First-principles data

Sc2Ni2N3Cl3 (P-6m2) was studied in GGA-PBE, where its maximum spin magnetic moment on a single atom equals 1.064 μB.